DFT results

According to PBEsol, orthorhombic MgCd$_{2}$S$_{3}$ (space group Immm, #71) has an E$_{form}$ of -0.85 eV/atom.

At the PBEsol+D3(BJ) level, NaAgF2 (space group P63/mmc) shows an E$_{form}$ of -1.78 eV/atom.